monoclinic La3YSc2O6 [C2/m], +1% [001] uniaxial strain; LAK; mean density of states in a window of roughly ±0.4 eV centred on EF: 0.323 states/eV per atom
rhombohedral Ge7Si6C [R3m], at 4 GPa; PBEsol; mean density of states in a window of roughly ±0.4 eV centred on EF: 0.093 states/eV per atom
cubic Zr4Co7Ge6 [Im-3m]; r2SCAN; mean density of states in a window of roughly ±0.4 eV centred on EF: 0.525 states/eV per atom
orthorhombic Mn6B2Si [Immm], (100) plane strained biaxially by -2.4%; r2SCAN; mean density of states in a window of roughly ±0.4 eV centred on EF: 0.990 states/eV per atom; E(ε) − E(0): 20.46 meV/atom; mean biaxial stress (tension positive): -14.62 GPa
Cu2SiSe3 [Cm], Cm order with 50% unlike pairs; rSCAN; mean density of states in a window of roughly ±0.4 eV centred on EF: 0.252 states/eV per atom
trigonal CrMoP2 [P-3m1]; vdW-DF-cx; mean density of states in a window of roughly ±0.4 eV centred on EF: 0.561 states/eV per atom
ZnCu2Al2Se6 [P1]; PBEsol; mean density of states in a window of roughly ±0.4 eV centred on EF: 0.450 states/eV per atom
orthorhombic Hf4Fe3Pt [Pmmm], nonmagnetic calculation; rMS-RPBEl; mean density of states in a window of roughly ±0.4 eV centred on EF: 0.859 states/eV per atom